Calculated properties

compound; system; functional; remark; electronic energy of the quartet relative to the doublet [eV]
gaseous CoCp(CO)(py)⁻; doublet, anion of: carbonyl(cyclopentadienyl)(pyridine)cobalt; ωB97M-V//ωB97X-D3(BJ); spin-contaminated; 0.15